| Compound | Space group | Case | measured | Theory | Remark | Result |
|---|---|---|---|---|---|---|
| O5V2 | P321 | - | O5V2 (Pmmn): band gap 2.23 eV | hybrid DFT (HSE06) | - | calculated electronic band gap 3.40 eV |
| CTaZr | F-43m | - | - | DFT (r2SCAN) | - | formation enthalpy -0.58 eV atom⁻¹ |
| B2BeN2 | R-3m | - | - | r²SCAN+rVV10 | - | calculated lowest direct bandgap 5.56 eV |
| MoTe | P6_3/m | - | - | DFT-LDA | - | formation enthalpy -0.17 eV atom⁻¹ |
| AsGe | C2/m | - | - | DFT (r2SCAN) | - | incompressibility 25 GPa |
| cubic Na2O4W | - | - | - | HSE06 with spin-orbit coupling | - | bandgap calculated using HSE06 with SOC 6.75 eV; HSE06 spin splitting at the valence band maximum 0.000 meV; HSE06 Rashba coefficient α_R at the VBM 0.00 eV Å; HSE06 spin splitting at the conduction band minimum 0.000 meV; Rashba spin-orbit coupling parameter at the bottom of the conduction band in HSE06 0.00 eV Å; valley splitting at the valence band maximum (HSE06) 0.000 meV |
| PtSSi | Pbca | - | - | the study of doping limits (r²SCAN+rVV10, against HSE06's band edges) | - | p-type doping limit above the VBM -0.51 eV; n-type dopability limit below the conduction-band minimum (CBM) -0.64 eV; larger of the doping-limit offsets E_C − E_lim(n) and E_lim(p) − E_V -0.51 eV |
| AlIr2Ta | I4/mmm | - | - | DFT-LDA | - | formation enthalpy -0.74 eV atom⁻¹ |
| Bi2MoO12PbV2 | P-4 | - | - | hybrid DFT (HSE06) | - | calculated electronic band gap 2.91 eV |
| nickeline (NiAs) | P63/mmc | (20-21) surface, no spin | - | DFT (PBEsol) | - | specific surface energy 0.98 J m-2 |
| LaTa2Ru3 | R3m | - | - | DFT (r2SCAN) | - | incompressibility 112 GPa |
| Cs2SSe4Zn2Zr | C2/m | - | - | DFT (r2SCAN) | - | crystallographic density D_x 4.74 g/cc; energy relative to competing phases 49 meV/atom; cohesive energy 3.62 eV atom⁻¹ |
| Ba2Gd5Sb3Te4 | P3m1 | - | - | DFT (r2SCAN) | - | rigidity modulus 29 GPa; elastic modulus (E) 74 GPa |
| GeTa4Te4 | Pbam | - | - | r²SCAN+rVV10 | - | incompressibility 31 GPa |
| (11-20) BeSe surface | P6_3/mmc | - | - | DFT (r2SCAN) | - | E_vac − E_VBM 5.92 eV |
| Ba2CoSbO6 | C2/m | - | - | r²SCAN+U | - | formation enthalpy -2.27 eV atom⁻¹ |
| Ga2AlN3 | Imm2 | - | - | r²SCAN+rVV10 | - | rigidity modulus 118 GPa; elastic modulus (E) 297 GPa |
| ErGaS3 | Ama2 | - | - | optB86b-vdW | - | formation enthalpy -1.40 eV atom⁻¹ |
| (001) BiNO4 surface | Ibca | - | - | HSE06, as a correction to r²SCAN+rVV10 | - | E_vac − E_VBM (HSE06) 9.49 eV; EA (HSE06, most stable surface) 5.50 eV |
| Ca4Bi2O9 | P-3c1 | - | - | DFT (r2SCAN) | - | rigidity modulus 50 GPa; elastic modulus (E) 131 GPa |
| LaPb6Bi | Fm-3m | (111) surface, slab: large | - | RPBE | - | E_ads(H) from RPBE 0.42 eV; adsorption energy of CO calculated with the RPBE functional -0.49 eV; RPBE-calculated ΔE_ads(H) − ΔE_ads(CO) 0.91 eV |
| Mg2Se8Sn2Ti | P2_12_12_1 | Cu interstitial | - | DFT (r2SCAN) | may include the filling of a band | Cu binding energy (one added atom) 0.30 eV |
| Nb3Te4V2 | Cm | - | - | r²SCAN+rVV10 | - | formation enthalpy -0.47 eV atom⁻¹ |
| ordered Mg0.375Cd0.375Zn0.25S | R3m | - | - | r²SCAN+rVV10 | - | formation enthalpy -1.14 eV atom⁻¹ |
| C2Ga2V3 | P6_3/mmc | - | - | DFT (r2SCAN) | - | crystallographic density D_x 6.29 g/cc; energy relative to competing phases -10 meV/atom; cohesive energy 5.50 eV atom⁻¹; electronic density of states at the Fermi level N(E_F) 0.44 per eV per atom |
| CaPd4Al | P4/mmm | interstitial B | - | DFT (r2SCAN) | - | B binding energy (one added atom) 2.21 eV; excess volume of the cell with one added B atom over the pristine cell 5.2 Å3; change in total magnetic moment of the cell on adding one B atom 0.00 μ_B |
| GeLiS | R-3m | - | - | hybrid DFT (HSE06) | - | calculated electronic band gap 0.58 eV |
| (010) SnZr2 surface | Pnma | - | - | DFT (r2SCAN) | - | specific surface energy 1.63 J m-2 |
| Ba6ZnSnO2 | Pmma | - | - | DFT (PBEsol) | - | magnetic moment per atom 0.00 μ_B/atom |
| Sr2Al3O6 | I-43m | - | - | hybrid DFT (HSE06) | - | calculated lowest direct bandgap 1.28 eV; calculated band gap in the presence of spin-orbit coupling 1.05 eV |
| O8Rh3Zn2 | R-3m | - | - | r²SCAN, with faces that a learned potential relaxed and DFT didn't | - | E_f (5 nm NP, from slabs relaxed by MLIP, not DFT) -0.963 eV atom⁻¹ |
| BaLiSb | P6_3/mmc | - | - | DFT (r2SCAN) | - | formation enthalpy -1.15 eV atom⁻¹ |